First-principles data

Calculations on PdSi3 in Cmcm with r²SCAN yield a volume per atom of 18.3 Å3/atom.
Calculations on cubic Al<sub>7</sub>LiMgP<sub>8</sub> in F-43m with r2SCANh yield a volume per atom of 20.0 Å3/atom.
Calculations on Zr3Mo5N3 in P4/mmm with r²SCAN yield a volume per atom of 13.8 Å3/atom.
Calculations on monoclinic BF<sub>5</sub>Fe in C2/c with r2SCAN+U yield a volume per atom of 13.1 Å3/atom.
With r²SCAN, we obtain for orthorhombic FeSiTa in Pnma a volume per atom of 13.6 Å3/atom.
Calculations on orthorhombic O<sub>6</sub>Sn<sub>2</sub>V in Pnnm with r2SCAN+U+rVV10 yield a volume per atom of 11.2 Å3/atom.
With r²SCAN, we obtain for triclinic Ag<sub>2</sub>O<sub>5</sub>Si in P1 a volume per atom of 16.0 Å3/atom.
Calculations on monoclinic cobalt metaborate in C2/c with r2SCAN+U yield a volume per atom of 7.9 Å3/atom.
Calculations on monoclinic Ag<sub>2</sub>BaMnO<sub>6</sub> in P2<sub>1</sub>/m with r²SCAN yield a volume per atom of 16.7 Å3/atom.
With r²SCAN, we obtain for trigonal Sb<sub>3</sub>SnSrY in P-3m1 a volume per atom of 32.4 Å3/atom.
With r²SCAN, we obtain for Ti2Nb3C in I4/mmm a volume per atom of 16.0 Å3/atom.
Calculations on Tm2GeTe4 in P2/c with r2SCAN+rVV10 yield a volume per atom of 31.4 Å3/atom.